Calculated properties

Within PBEsol, InScO₃ (space group P6₃/mmc, hexagonal) is found to have a mean atomic volume of 12.8 Å³ per atom.
Within r2SCAN, WCrNi₆ (space group Pmm2, orthorhombic) is found to have a lattice parameter a of 4.125 Å, a cell parameter along the b axis of 4.994 Å, a unit cell dimension c of 4.382 Å, a density of 10.82 g/cc and a mean NN distance of 2.482 Å.
Within PET-OMat-S (machine-learned potential), MgCu2In2S5 (space group Cc) is found to have a bulk modulus B of 62 GPa.
Within GFN1-xTB (tight binding), zinc-blende SiGe (space group F-43m) (-1% uniaxial strain along [001]) (remark: doubtful: the gap is so narrow that the bands may be inverted) is found to have a harmonic mean of the directional hole effective masses of 0.273 mₑ.
NiPdSn₈ (space group C222, orthorhombic) was studied in PBEsol+DMFT, where its calculated bandgap equals 0.00 eV.
VSi (space group Fm-3m) was studied in AM05, where its electronic DOS in a window of about ±0.2 eV centered on the Fermi energy equals 0.953 states/eV per atom, its mean Fermi velocity ⟨v_F⟩ equals 3.684 10⁵ m/s and its relative energy E_rel (reference: P213 structure) equals 526.1 meV per atom.
Within r2SCAN+D3(BJ), C₈H₅ClAs₄ (space group P1̄, triclinic) is found to have an enthalpy of formation of 0.30 eV per atom.
Within PBEsol, Ta (tantalum) (space group Im3̄m, cubic) is found to have a density of 17.02 g/cc, a mean NN distance of 2.841 Å, a lattice parameter a of 3.281 Å and an average distance from the Ta site to its 8 nearest neighbors of 2.841 Å. As measured, it has a density of 16.654 g/cm³ (given as specific gravity) and a = 3.31 Å (bcc).